Simulation summary

hexagonal WZrS3Te (P-6m2, #187)
functional: LDA
remark: doubtful
electronic DOS in a window of about ±0.4 eV centered on the Fermi energy: 0.334 states/eV per atom

rhombohedral Ta5NbN6 (R3, #146)
functional: PBE
electronic DOS in a window of about ±0.4 eV centered on the Fermi energy: 0.258 states/eV per atom